Simulation summary

formula & symmetry & system & functional & computed band gap [eV] \\
\hline
K3PdF5 & Pnma & - & HSE06 hybrid DFT & 3.65 \\
Ga3AsS3 & Pmn2_1, orthorhombic & start: r²SCAN & GW (G0W0@r2SCAN) & 2.28 \\
Cs2S2O6 (cesium dithionate) & P6_3mc, hexagonal & - & r2SCAN meta-GGA & 6.12 \\
GaZn4LiO6 & C222, orthorhombic & - & r2SCAN meta-GGA & 1.85 \\